Calculated properties

| formula | space group | theory | result |
|---|---|---|---|
| CsNa2Bi | P-3m1 | r²SCAN+rVV10 | conduction-band density-of-states effective mass 0.11 m_0; N_c at 300 K 9.2e+17 cm^-3; gap to the next-higher conduction band 1.72 eV; hole effective mass m_p* 1.5 m_0; valence-band density-of-states effective mass 2.9 m_0; N_v at 300 K 1.3e+20 cm^-3 |
| AgCrS2 | R3m | r2SCAN | C11 130 GPa; C12 47.2 GPa; C13 59.7 GPa; C33 175 GPa; C44 20.8 GPa; C14 -2.6 GPa |
| LaPtGa2Al | Imm2 | r2SCAN | ρλ along the worst axis 18.6 ×10⁻¹⁶ Ω m² |
| Fe2RhPt3 | Cmmm | r2SCAN | formation energy -0.28 eV per atom |
| Ti2VAl | Cmcm | r2SCAN | Ti 3d orbital occupancy per atom 2.9; DOS-weighted average of E − E_F over occupied Ti 3d states -1.47 eV; V 3d orbital occupancy per atom 3.8; DOS-weighted average of E − E_F over occupied V 3d states -1.60 eV; Al 3p orbital occupancy per atom 2.7; DOS-weighted average of E − E_F over occupied Al 3p states -2.41 eV |
| Pd2Cu9Au | P4/mmm | r2SCAN | B_0 167 GPa |
| Ag2GeTe4 | I-42m | r²SCAN+rVV10 | volume per atom 30.2 Å3/atom |
| V6Mo5Fe | Immm | r2SCAN | V_zz at the Fe nucleus -0.32 ×10²¹ V/m²; Fe quadrupolar asymmetry parameter η_Q 0.95 |
| Ba2MnPoO6 | Fm-3m | r²SCAN+U shifted to the HSE06 gap | long-wavelength index of refraction 3.25; electronic dielectric constant 10.5; RI at 589 nm 2.66; lowest photon energy with direct absorption coefficient α_dir ≥ 1 μm⁻¹ 1.08 eV; calculated excess of the optical onset over the energy gap 0.00 eV; lowest photon energy with direct absorption coefficient α_dir ≥ 10 μm⁻¹ 1.24 eV |
| Ag2SnSiTe4 | Fmm2 | r²SCAN+rVV10 | calculated spin-orbit-corrected direct band-gap energy 0.43 eV |
| CuNiF4 | Pc | r²SCAN+U | E_above_hull 17 meV per atom; ρ_calc 4.94 g/cm3 |
| Ba2Ni5Ga4 | Fmmm | r2SCAN | average QTAIM atomic volume of Ba 25.0 Å3; average QTAIM atomic volume of Ni 16.5 Å3; average QTAIM atomic volume of Ga 17.2 Å3 |